## H/Ge(100)-(2×1) (1 ML, one H per dimer atom), Si atom (in C4H13N2Si; bonded to H and 2 N, and to Ge of the surface) of the adsorbed product of the step Ge-H* + SiH(NMe2)3 → Ge-SiH(NMe2)2* + HNMe2, coverage = 0.78/nm2
r2SCAN+rVV10 results
remark: the product may have lower forms
bond length Si-H: 1.48 Å
bond length Si-N: 1.72 Å
bond length Si-Ge (to the surface): 2.39 Å
height above the adsorbate-free surface's top heavy atom: 2.4 Å